DFT results

HISS + transition-state theory with a kT/h prefactor gives a Si DB (Si_3 back-bonded) near SiO₂/Si₀.₇₅Ge₀.₂₅(001), with Si₀.₇₅Ge₀.₂₅ strained to Si (0.8 Å into the Si0.75Ge0.25 from interface 2, total charge +1, reaction: Si-F → bare Si + F in a nearby bond) (remark: one path at one site in one model; the products have a lower arrangement; not checked against measurements) a log10 of the reverse rate per second (at 125 °C) of -2.8 and a log10 of the reverse rate per second (at 400 °C) of 3.9.